Calculated properties

formula & symmetry & functional & remark & highest zone-center phonon frequency [cm-1] \\
\hline
tetragonal MoO$_{6}$Sc$_{2}$ & P4$_{2}$/mnm, tetragonal & r²SCAN & without LO-TO splitting & 831 \\
monoclinic As$_{2}$La & P2$_{1}$/c, monoclinic & HSE06 & without LO-TO splitting & 236 \\